Simulation summary

TaMo2CrN2 [P4mm, No. 99], substitutional oxygen impurity at the nitrogen site (ON) (next to 4 Cr, 1 Mo and 1 Ta), 1 of 8 replaced
functional: r2SCAN
DOS near EF (about ±0.4 eV): 0.387 states/eV per atom
DOS spin polarization near EF: 27.17 %
cell spin magnetic moment: 8.603 μ_B
largest atomic spin magnetic moment: 2.542 μ_B

InGa3AsSb3 [Pm], Ge substituting for Sb (site 2 of 3), 1 in 12
functional: LDA
remark: doubtful: it includes the strain energy of another functional's geometry
energy of substitution: 0.3 eV

calcium tungstate [I4_1/a, No. 88], substitutional bismuth impurity at the calcium site (BiCa), Bi doping level: 25%
functional: r2SCAN
cell spin magnetic moment: 1 μ_B
largest atomic spin magnetic moment: 0.252 μ_B

(110) ZrRuNiIn surface [F-43m, No. 216], thickness t = 9.0 Å
functional: HSE12s
calculated band gap: 0.0 eV

(010) MoPAs surface [Cmc2_1, No. 36], thickness t = 22.9 Å
functional: r2SCAN
mean nearest-neighbour (NN) spacing: 2.361 Å
separation of the film's two opposite outermost atomic planes: 21.99 Å
shortest nearest-neighbor distance: 2.277 Å

MnCr2Se4 [Fd-3m, No. 227], neutral chromium on the manganese site (CrMn), relative to the pure elements, supercell of 28 atoms
functional: PBEsol
defect formation enthalpy ΔHf: 0.4 eV

NbNi2 [Cmcm]
functional: r2SCAN
calculated band gap: 0.0 eV

(010) Ga2MnWO8 surface [Cmmm, No. 65], thickness t = 10.0 Å
functional: HSEsol
calculated band gap: 1.9 eV

Cu3AlGa2Te6 [P31m, No. 157]
functional: r2SCAN
ΔHf: -0.3 eV/atom

AlB2-type TaB2 [P6/mmm], Te substituting for B, 1 in 16
functional: SG4
DOS near EF (about ±0.4 eV): 0.362 states/eV per atom

(010) TaWSi surface [Ima2, No. 46], thickness t = 6.0 Å
functional: vdW-DF-cx
remark: doubtful: it includes the strain energy of another functional's geometry
γ_surf: 3.5 J m⁻²

(100) SrCoSi surface [P4/nmm, No. 129], thickness t = 9.7 Å
functional: r²SCAN+rVV10
DOS near EF (about ±0.2 eV): 0.800 states/eV per atom

Pd3Cu, (0001) thin film, thickness ≈ 9 Å
functional: SOGGA
calculated band gap: 0.0 eV

Pd5AuAs [P4/mmm, No. 123]
functional: r2SCAN
DOS near EF (about ±0.4 eV): 0.507 states/eV per atom

(110) BeCdO2 surface [I-42d, No. 122], thickness t = 6.5 Å
functional: optB86b-vdW
remark: doubtful: it includes the strain energy of another functional's geometry
γ_surf: 1.2 J m⁻²

La3Pd4Ga4 [Immm, No. 71]
functional: PBEsol
incompressibility: 90 GPa